We ran r2SCAN-L on InB5P3Sb3 [P3m1] and found that its formation energy per atom is 0.08 eV/atom.

When cubic YReNi4 [#216] is calculated with DFT (LDA) (remark: doubtful: it includes the strain energy of another functional's geometry), the formation energy per atom is 0.03 eV/atom.

When NbNi6Si [P4/mmm] is calculated with MS0 (remark: doubtful: it includes the strain energy of another functional's geometry), the formation energy per atom is -0.30 eV/atom.

When tetragonal WMn2Ge [#123] is calculated with rSCAN, the formation energy per atom is 0.15 eV/atom.

When Fe7Mn3PdNi3 [P4mm] is calculated with DFT-r2SCAN (remark: doubtful), the formation energy per atom is 0.00 eV/atom.

When orthorhombic LaPt4In [#65] is calculated with MS0, the formation energy per atom is -0.85 eV/atom.

We ran DFT-r2SCAN on tetragonal SrRh4P3 [#123] and found that its formation energy per atom is -0.98 eV/atom.

When orthorhombic BaBiCuSe3 [#63] is calculated with WC (remark: doubtful: it includes the strain energy of another functional's geometry), the formation energy per atom is -0.89 eV/atom.